Co-for-Si substitutional defect at the coincidence heterointerface between C54 TiSi$_{2}$(001) and Si-terminated 3C-SiC(111) (one solute in every 0.59 nm², 3:7 surface cells coincident, 10.7° twist, SiC lattice strained by 1.6% and 1%, axes ordered from a (shortest) to c (longest)) was studied in r²SCAN (remark: not checked against measurements; an idealized interface, with no sites tried inside the SiC), where its free-surface segregation energy from a substitutional site in bulk TiSi2 (negative if bound) (solute on the TiSi2 fracture surface) equals -2.43 eV.